Calculated properties

Formula	Space group	Theory	Result
MgRh2Ir	Imm2	r2SCAN meta-GGA	average atomic basin volume of magnesium from Bader analysis 4.9 Å³; average atomic basin volume of rhodium from Bader analysis 16.4 Å³; average atomic basin volume of iridium from Bader analysis 19.2 Å³
orthorhombic Cu<sub>4</sub>Dy<sub>3</sub>Si<sub>4</sub>	No. 71	r2SCAN meta-GGA	average atomic basin volume of dysprosium from Bader analysis 15.8 Å³; average atomic basin volume of copper from Bader analysis 14.2 Å³; average atomic basin volume of silicon from Bader analysis 19.6 Å³
orthorhombic SnVMg<sub>14</sub>	No. 38	r2SCAN meta-GGA	average atomic basin volume of magnesium from Bader analysis 15.7 Å³; average atomic basin volume of vanadium from Bader analysis 51.3 Å³; average atomic basin volume of tin from Bader analysis 48.2 Å³
rhombohedral In<sub>4</sub>MgLaO<sub>8</sub>	No. 160	r2SCAN meta-GGA	average atomic basin volume of lanthanum from Bader analysis 21.3 Å³; average atomic basin volume of magnesium from Bader analysis 5.0 Å³; average atomic basin volume of indium from Bader analysis 13.8 Å³; average atomic basin volume of oxygen from Bader analysis 14.7 Å³
trigonal IrZrBiO<sub>6</sub>	No. 163	r2SCAN meta-GGA	average atomic basin volume of bismuth from Bader analysis 17.8 Å³; average atomic basin volume of zirconium from Bader analysis 10.2 Å³; average atomic basin volume of iridium from Bader analysis 11.5 Å³; average atomic basin volume of oxygen from Bader analysis 13.7 Å³
monoclinic MgCo<sub>2</sub>P<sub>2</sub>O<sub>8</sub>	No. 15	r2SCAN+U	average atomic basin volume of magnesium from Bader analysis 5.0 Å³; average atomic basin volume of cobalt from Bader analysis 10.3 Å³; average atomic basin volume of phosphorus from Bader analysis 2.7 Å³; average atomic basin volume of oxygen from Bader analysis 14.4 Å³
tetragonal NH<sub>4</sub>GaF<sub>4</sub>	No. 140	r2SCAN+rVV10	average atomic basin volume of nitrogen from Bader analysis 13.9 Å³; average atomic basin volume of hydrogen from Bader analysis 2.6 Å³; average atomic basin volume of gallium from Bader analysis 6.4 Å³; average atomic basin volume of fluorine from Bader analysis 13.8 Å³
triclinic C<sub>10</sub>H<sub>10</sub>O<sub>2</sub>	No. 2	r2SCAN+rVV10	average atomic basin volume of carbon from Bader analysis 10.0 Å³; average atomic basin volume of hydrogen from Bader analysis 5.9 Å³; average atomic basin volume of oxygen from Bader analysis 17.3 Å³
hexagonal Os<sub>2</sub>U	No. 194	r2SCAN meta-GGA	average atomic basin volume of uranium from Bader analysis 18.2 Å³; average atomic basin volume of osmium from Bader analysis 17.4 Å³
orthorhombic Al<sub>2</sub>RhSc	No. 63	r2SCAN meta-GGA	average atomic basin volume of scandium from Bader analysis 11.6 Å³; average atomic basin volume of rhodium from Bader analysis 32.5 Å³; average atomic basin volume of aluminum from Bader analysis 11.9 Å³
orthorhombic La<sub>3</sub>SrO<sub>4</sub>Se<sub>3</sub>	No. 38	r2SCAN meta-GGA	average atomic basin volume of strontium from Bader analysis 18.2 Å³; average atomic basin volume of lanthanum from Bader analysis 20.2 Å³; average atomic basin volume of oxygen from Bader analysis 15.0 Å³; average atomic basin volume of selenium from Bader analysis 33.0 Å³
orthorhombic RuBiO<sub>4</sub>	No. 63	r2SCAN meta-GGA	average atomic basin volume of bismuth from Bader analysis 18.7 Å³; average atomic basin volume of ruthenium from Bader analysis 9.7 Å³; average atomic basin volume of oxygen from Bader analysis 12.3 Å³
Y2Pt2Ga	C2/c	r2SCAN meta-GGA	average atomic basin volume of yttrium from Bader analysis 15.5 Å³; average atomic basin volume of platinum from Bader analysis 26.1 Å³; average atomic basin volume of gallium from Bader analysis 19.4 Å³
NaPd3Ge2	Imma	r2SCAN meta-GGA	average atomic basin volume of sodium from Bader analysis 9.8 Å³; average atomic basin volume of palladium from Bader analysis 21.1 Å³; average atomic basin volume of germanium from Bader analysis 16.4 Å³
In2Cr3F8	P-1	r2SCAN+U+rVV10	average atomic basin volume of indium from Bader analysis 31.4 Å³; average atomic basin volume of chromium from Bader analysis 11.1 Å³; average atomic basin volume of fluorine from Bader analysis 14.9 Å³
Rb2CuICl3	Aea2	r2SCAN+U+rVV10	average atomic basin volume of rubidium from Bader analysis 27.9 Å³; average atomic basin volume of copper from Bader analysis 11.6 Å³; average atomic basin volume of iodine from Bader analysis 51.2 Å³; average atomic basin volume of chlorine from Bader analysis 30.6 Å³
Sn3Bi2	Immm	r2SCAN+rVV10	average atomic basin volume of tin from Bader analysis 27.6 Å³; average atomic basin volume of bismuth from Bader analysis 32.3 Å³
orthorhombic AuCu<sub>2</sub>Hf	No. 59	r2SCAN meta-GGA	average atomic basin volume of hafnium from Bader analysis 13.0 Å³; average atomic basin volume of copper from Bader analysis 13.5 Å³; average atomic basin volume of gold from Bader analysis 20.8 Å³
monoclinic Au<sub>2</sub>PdSr<sub>2</sub>	No. 12	r2SCAN meta-GGA	average atomic basin volume of strontium from Bader analysis 20.0 Å³; average atomic basin volume of palladium from Bader analysis 26.7 Å³; average atomic basin volume of gold from Bader analysis 33.2 Å³
tetragonal Pt<sub>9</sub>VY<sub>2</sub>	No. 123	r2SCAN meta-GGA	average atomic basin volume of yttrium from Bader analysis 12.1 Å³; average atomic basin volume of vanadium from Bader analysis 9.2 Å³; average atomic basin volume of platinum from Bader analysis 18.1 Å³
orthorhombic ordered Nb<sub>3</sub>In<sub>0.75</sub>Al<sub>0.25</sub>	No. 47	r2SCAN meta-GGA	average atomic basin volume of niobium from Bader analysis 18.1 Å³; average atomic basin volume of indium from Bader analysis 20.8 Å³; average atomic basin volume of aluminum from Bader analysis 14.7 Å³
trigonal MnAgCaCl<sub>6</sub>	No. 163	r2SCAN+U	average atomic basin volume of silver from Bader analysis 18.3 Å³; average atomic basin volume of calcium from Bader analysis 13.2 Å³; average atomic basin volume of manganese from Bader analysis 10.2 Å³; average atomic basin volume of chlorine from Bader analysis 29.1 Å³
tetragonal RhO	No. 131	r2SCAN meta-GGA	average atomic basin volume of rhodium from Bader analysis 13.7 Å³; average atomic basin volume of oxygen from Bader analysis 8.9 Å³
monoclinic CrScBi<sub>2</sub>O<sub>6</sub>	No. 14	r2SCAN+U	average atomic basin volume of bismuth from Bader analysis 16.8 Å³; average atomic basin volume of scandium from Bader analysis 8.1 Å³; average atomic basin volume of chromium from Bader analysis 7.7 Å³; average atomic basin volume of oxygen from Bader analysis 12.4 Å³
TiPt9Zn2	P4/mmm	r2SCAN meta-GGA	average atomic basin volume of titanium from Bader analysis 8.6 Å³; average atomic basin volume of platinum from Bader analysis 16.6 Å³; average atomic basin volume of zinc from Bader analysis 9.9 Å³
tetragonal Mn<sub>3</sub>V<sub>2</sub>Nb	No. 123	r2SCAN meta-GGA	average atomic basin volume of niobium from Bader analysis 17.2 Å³; average atomic basin volume of vanadium from Bader analysis 11.6 Å³; average atomic basin volume of manganese from Bader analysis 14.8 Å³
tetragonal RhTi<sub>2</sub>Si<sub>2</sub>	No. 127	r2SCAN meta-GGA	average atomic basin volume of titanium from Bader analysis 10.4 Å³; average atomic basin volume of rhodium from Bader analysis 20.7 Å³; average atomic basin volume of silicon from Bader analysis 15.6 Å³
tetragonal Ga<sub>2</sub>Rh<sub>2</sub>CoMnTi<sub>2</sub>	No. 115	r2SCAN meta-GGA	average atomic basin volume of titanium from Bader analysis 9.6 Å³; average atomic basin volume of manganese from Bader analysis 12.9 Å³; average atomic basin volume of cobalt from Bader analysis 13.2 Å³; average atomic basin volume of rhodium from Bader analysis 19.1 Å³; average atomic basin volume of gallium from Bader analysis 13.4 Å³
cubic RhNiZrHf	No. 216	r2SCAN meta-GGA	average atomic basin volume of hafnium from Bader analysis 14.1 Å³; average atomic basin volume of zirconium from Bader analysis 13.7 Å³; average atomic basin volume of nickel from Bader analysis 17.1 Å³; average atomic basin volume of rhodium from Bader analysis 22.4 Å³
monoclinic K<sub>5</sub>OCl	No. 15	r2SCAN+rVV10	average atomic basin volume of potassium from Bader analysis 33.6 Å³; average atomic basin volume of oxygen from Bader analysis 23.8 Å³; average atomic basin volume of chlorine from Bader analysis 44.5 Å³
orthorhombic FeRbO<sub>2</sub>	No. 61	r2SCAN+U	average atomic basin volume of rubidium from Bader analysis 24.2 Å³; average atomic basin volume of iron from Bader analysis 9.7 Å³; average atomic basin volume of oxygen from Bader analysis 16.7 Å³
hexagonal Hf<sub>5</sub>Si<sub>3</sub>	No. 193	r2SCAN meta-GGA	average atomic basin volume of hafnium from Bader analysis 15.9 Å³; average atomic basin volume of silicon from Bader analysis 22.5 Å³